[r2SCAN meta-GGA] In4 La1 Pd1 (space group Cmcm, No. 63), (110) surface plane, thickness t = 8.8 Å: γ_surf = 0.95 J/m2
[DFT (PBEsol)] YCo2P2 (space group P-3m1), C substituting for P, 1 in 12: substitution energy E_sub = 2.53 eV
[DFT (PBEsol)] ordered FeIn0.5Ga1.5Se4 (space group C2, No. 5): mass per unit volume = 5.255 g/cm^3, mean nearest-neighbor separation = 2.415 Å, lattice constant a = 7.778 Å, length of lattice vector b = 11.14 Å, length of lattice vector c = 7.784 Å, conventional unit-cell parameter β = 90.01 °
[sX-LDA] Ge1 Pd2 (space group I4/mmm, No. 139), (101) surface plane, thickness t = 13.3 Å: calculated band gap E_g = 0.00 eV